Simulation summary

r2SCAN and r2SCAN+rVV10 run on InSe₃ (No. 1) (remark: signs depend on the cell's orientation) finished: electrons' part of the Pockels coefficient (r11) = 3.79 pm/V, electrons' part of the Pockels coefficient (r22) = -2.35 pm/V, electrons' part of the Pockels coefficient (r21) = -1.62 pm/V, electrons' part of the Pockels coefficient (r42) = 2.32 pm/V, electrons' part of the Pockels coefficient (r32) = -1.26 pm/V, electrons' part of the Pockels coefficient (r23) = 2.75 pm/V
r2SCAN and r2SCAN+rVV10 run on GaAl₃Sb₄ (No. 215) (remark: signs depend on the cell's orientation) finished: electrons' part of the Pockels coefficient (r41) = -3.42 pm/V
r2SCAN and r2SCAN+rVV10 run on SiTe2 (I-42d) (remark: signs depend on the cell's orientation) finished: electrons' part of the Pockels coefficient (r41) = -4.27 pm/V, electrons' part of the Pockels coefficient (r63) = -4.20 pm/V
r2SCAN and r2SCAN+rVV10 run on LiY(BH₄)₄ (No. 111) (remark: signs depend on the cell's orientation) finished: electrons' part of the Pockels coefficient (r41) = -0.87 pm/V, electrons' part of the Pockels coefficient (r63) = -0.79 pm/V
r2SCAN meta-GGA run on BiTa₇O₁₉ (No. 188) (remark: signs depend on the cell's orientation) finished: electrons' part of the Pockels coefficient (r22) = 0.20 pm/V
r2SCAN and r2SCAN+rVV10 run on Ga₂TeSeS (No. 9) (remark: signs depend on the cell's orientation) finished: electrons' part of the Pockels coefficient (r33) = 2.77 pm/V, electrons' part of the Pockels coefficient (r13) = -1.17 pm/V, electrons' part of the Pockels coefficient (r11) = 0.87 pm/V, electrons' part of the Pockels coefficient (r23) = -1.40 pm/V, electrons' part of the Pockels coefficient (r51) = -1.08 pm/V, electrons' part of the Pockels coefficient (r42) = -1.31 pm/V
r2SCAN meta-GGA run on K₃LiP₂O₇ (No. 20) (remark: signs depend on the cell's orientation) finished: electrons' part of the Pockels coefficient (r41) = -0.03 pm/V, electrons' part of the Pockels coefficient (r52) = -0.03 pm/V, electrons' part of the Pockels coefficient (r63) = -0.03 pm/V
r2SCAN meta-GGA run on SrCaB5O9Cl·H2O (P1) (remark: signs depend on the cell's orientation) finished: electrons' part of the Pockels coefficient (r42) = 0.21 pm/V, electrons' part of the Pockels coefficient (r12) = -0.17 pm/V, electrons' part of the Pockels coefficient (r62) = -0.25 pm/V, electrons' part of the Pockels coefficient (r51) = 0.37 pm/V, electrons' part of the Pockels coefficient (r32) = -0.08 pm/V, electrons' part of the Pockels coefficient (r13) = 0.36 pm/V